Computed values

DFT (PBEsol) run on AgCu2Ga (P4/mmm), +3% biaxial strain in the (001) plane finished: V/N = 14 Å³ per atom